Computed values

Task: estimate the r2SCAN+rVV10 result for a shorted capacitor of tetragonal (P4mm) PbTiO3 (001) between Pt(001) electrodes (17 cation planes thick, ending in TiO2, fcc Pt strained to fit the film, abrupt single-domain model, with Al in place of all the outermost cations at its top interface, polarized toward the top interface, reached by spontaneous reversal from the opposite polarity, planes counted from the interface that the polarization points away from) (remark: not checked against measurements).
Answer: density of states at the Fermi level in cation plane 1 0.056 per eV per cation, density of states at the Fermi level in cation plane 2 0.0036 per eV per cation, density of states at the Fermi level in cation plane 3 0.0019 per eV per cation, density of states at the Fermi level in cation plane 4 9e-05 per eV per cation, density of states at the Fermi level in cation plane 5 6.3e-05 per eV per cation and density of states at the Fermi level in cation plane 6 3.5e-06 per eV per cation